Calculated properties

trigonal Al₂InN₃ [P3m1], under uniaxial strain of +1.5% in the [0001] direction by DD-RSH-CAM → calculated direct band gap 2.484 eV